First-principles data

The (110) surface of BaSi6N8 (space group Imm2) (ending in half a plane of Ba over N, from the bulk band edges) was studied in r2SCAN, where its electron affinity equals 0.34 eV.
The (110) facet of orthorhombic Ce3Tl5 (space group Cmcm, no. 63) (top layer a half layer of Tl, then Ce) was studied in r2SCAN, where its outer atoms move out from slab middle (Tl) equals -0.24 Å.
Within r²SCAN+rVV10 with HSE06 band edges, interstitial Se in MgCdSe2 (space group P3m1) is found to have a unpaired electrons (charge +2) of 0.00, a unpaired electrons (charge +1) of 1, a unpaired electrons (charge 0) of 0.00 and a unpaired electrons (charge -2) of 0.00.
A V(Se)^0 center in tetragonal ordered Mg0.25Zn0.75Se (space group I-42m, no. 121) (Se-rich) was studied in r2SCAN, where its unrelaxed formation energy equals 4.63 eV and its change of net moment equals 0.0 μB.
The (100) surface of Mg3Ta2Al18 (space group Fd-3m) (ending in 2 Al over 4 Al) was studied in r2SCAN, where its work function equals 4.25 eV.
Within r²SCAN with HSE06 band edges, a V(O) center in monoclinic TeSeO4 (space group Cc, no. 9) (site 4a at 0.5 0.25 0.82) is found to have a zero phonon line (electron capture at charge +1) of 2.47 eV, a relaxation energy (electron capture at charge +1) of 1.11 eV, a mean phonon energy (electron capture at charge +1) of 62 meV, a classical barrier to nonradiative capture (electron capture at charge +1) of 0.42 eV, an emission peak if radiative (electron capture at charge +1) of 1.36 eV and an emission width at 300 K (electron capture at charge +1) of 0.68 eV.
Within r2SCAN, a random alloy of Cu0.492Rh0.508 (space group Fm-3m) is found to have an energy of formation of 0.06 eV/atom.
The (001) facet of thortveitite-type Ca2As2O7 (space group C2/m, no. 12) (top layer a half layer of Ca, then 2 O) was studied in r2SCAN, where its surface energy equals 0.74 J/m2.